With hybrid DFT (HSE06), we obtain for a (10-10) film of Pd6InBi2 intermetallic (approximately 13 Å thick, indexed in the unit cell of the ordered structure) a computed band gap of 0.00 eV. Calculations on the (100) surface of tetragonal cesium sodium telluride (CsNaTe) (P4/nmm) (13.1 Å slab) with DFT (r2SCAN) yield a computed band gap of 2.26 eV. Calculations on monoclinic Hf3Zr2S2Se8 (Cm) with DFT (LDA) yield a computed band gap of 0.43 eV. Calculations on tetragonal Zn2SnGeAs4 (100) (I-4) (11.5 Å slab) with hybrid DFT (HSE06) yield a computed band gap of 0.88 eV. With AM05, we obtain for monoclinic rubidium potassium silver carbide (RbK2Ag3C6) (C2/m) a computed band gap of 2.52 eV. With BEEF-vdW, we obtain for tetragonal In4GeS3 (I4/mmm) a computed band gap of 0.00 eV. With BLYP, we obtain for monoclinic PbCO2Cl (110) (C2/m) (8.3 Å slab) a computed band gap of 3.21 eV. With MS-PBEl, we obtain for orthorhombic scandium bismuth selenide (Sc4BiSe3) (Fmmm) a computed band gap of 0.00 eV. With DFT (r2SCAN), we obtain for rhombohedral SrPbSSe (R3m) a computed band gap of 2.03 eV. Calculations on the (110) surface of tetragonal Ru2Co3Al5 intermetallic (P4/mmm) (8.2 Å slab) with HSEsol yield a computed band gap of 0.00 eV. With DFT-PBEsol, we obtain for orthorhombic niobium nickel arsenide (NbNiAs) (Pnma) a computed band gap of 0.00 eV. Calculations on GeC (Cmc21) with hybrid DFT (HSE06) yield a computed band gap of 2.90 eV. Calculations on trigonal MgPb2SSe2 (P3m1) with hybrid DFT (HSE06) yield a computed band gap of 0.82 eV. Calculations on trigonal calcium bismuth oxide (CaBi2O6) (P-31m) with HISS yield a computed band gap of 3.59 eV. Calculations on monoclinic ThTlTe2Br (010) (P21/m) (8.9 Å slab) with N12-SX yield a computed band gap of 2.28 eV. Calculations on orthorhombic Ti2Ni2GeSi (010) (Pmc21) (14.0 Å slab) with DFT (LDA) yield a computed band gap of 0.00 eV.